Simulation summary

a-HfO₂ with a surface OH coverage of 6.7 per nm², reaction O-H* + HfCp(OMe)3 → O-Hf(C5H5)(OMe)2* + MeOH (HfCp(OMe)3 = (cyclopentadienyl)trimethoxohafnium) at a full inhibitor layer of (dimethylamino)trimethylsilane (bound by SiMe3(NMe2) + H* → SiC3H9* + C2H7N; 2.5 per nm²), slab cell with a surface area of 1.19 nm² by rev-vdW-DF2//r2SCAN+rVV10 (remark: not checked against measurements; one patch of a glass that a learned potential made) → ΔETS (vs. separated reactants) 0.49 eV, ETS − EIS, with the adsorbed state as initial state (IS) 1.22 eV, transition-state destabilization by the inhibitor (positive if raised), inhibited minus uninhibited surface at their respective best sites 1.98 eV, E(adsorbed products) − E(separated reactants) 0.36 eV, E(separated products) − E(separated reactants) 0.29 eV